DFT results

cubic TaRuBa2O6 (Fm-3m, cubic)
functional: DFT (LDA)
net spin moment: 0.05 μB/atom

rhombohedral IrLaBa2O6 (R-3, rhombohedral)
functional: SCAN
net spin moment: 0.20 μB/atom

hexagonal V2TiCN2 (P-6m2, hexagonal)
functional: DFT-HSE06
net spin moment: 0.35 μB/atom

orthorhombic V2ZrHfN4 (Cmmm, orthorhombic)
functional: DFT-PBEsol
remark: not the ground state
net spin moment: 0.23 μB/atom

trigonal Ni2Ti3 (P-3m1, trigonal), in the Al3Ni2 lattice
functional: DFT-PBE
net spin moment: 0.34 μB/atom

cubic AlCu2Mo (F-43m, cubic)
functional: WC
net spin moment: 0.14 μB/atom

tetragonal NiCoGe2 (P4/mmm, tetragonal)
functional: DFT-PBEsol
net spin moment: 0.11 μB/atom

tetragonal Zr2VN3 (I4/mmm, tetragonal), in the HfZr2N3 lattice
functional: DFT (LDA)
net spin moment: 0.14 μB/atom

tetragonal VHf3N4 (P4/mmm, tetragonal)
functional: DFT-PBEsol
net spin moment: 0.14 μB/atom

cubic NiCl (Fm-3m, cubic)
functional: DFT-PBE
net spin moment: 0.50 μB/atom

tetragonal V3HfN4 (P4/mmm, tetragonal), in the HfTi3N4 lattice
functional: DFT-PBE
remark: doubtful
net spin moment: 0.18 μB/atom

rhombohedral CuNi (R-3m, rhombohedral), in the PtCu lattice
functional: WC
remark: doubtful
net spin moment: 0.17 μB/atom

cubic Ga2CuCo (Fm-3m, cubic), in the CoCuAl2 lattice
functional: PW91
net spin moment: 0.00 μB/atom

tetragonal Ag3Ti (I4/mmm, tetragonal)
functional: DFT-PBEsol
net spin moment: 0.12 μB/atom

tetragonal AlNiAgTi (P4mm, tetragonal)
functional: WC
remark: doubtful
net spin moment: 0.13 μB/atom

CoAl (P4/mmm), on the lattice of TiAl
functional: DFT-PBE
net spin moment: 0.39 μB/atom

tetragonal TiVHf2N4 (I4/mmm, tetragonal)
functional: DFT-PBEsol
remark: not the ground state
net spin moment: 0.15 μB/atom

Ni3Ge (Pm-3m), on the lattice of Ni3Sn
functional: LDA+SOC
net spin moment: 0.00 μB/atom

tetragonal AlCo2Nb (P4/mmm, tetragonal), in the NbRu2Al lattice
functional: DFT (LDA)
net spin moment: 0.39 μB/atom
experimental value: unstrained AlCo2Nb (Fm-3m): saturation moment per atom = 0.338 μB (at 4.2 or 5 K)

V3Co (Pm-3n), on the lattice of V3Rh
functional: vdW-DF-C09
net spin moment: 0.00 μB/atom

hexagonal VCsBr3 (P63/mmc, hexagonal), in the CsCdBr3 lattice
functional: DFT (LDA)
net spin moment: 0.60 μB/atom

tetragonal VHfCSi (P4/mmm, tetragonal), in the HfZrCSi lattice
functional: DFT-r2SCAN
net spin moment: 0.26 μB/atom

tetragonal AlCo2Ta (P4/mmm, tetragonal), in the TaRu2Al lattice
functional: DFT (LDA)
net spin moment: 0.19 μB/atom
experimental value: unstrained AlCo2Ta (L2_1, Fm-3m): saturation moment per atom = 0.375 μB

hexagonal Nb2VC (P63/mmc, hexagonal)
functional: MS2
remark: not the ground state
net spin moment: 0.43 μB/atom